MACE-MPA-0 (machine-learned potential) run on Ba2TiSnO6 (No. 99) finished: energy of mixing ΔE_mix (reference states: BaTiO3 and BaSnO3, both in space group R3m) = 2.799 meV per atom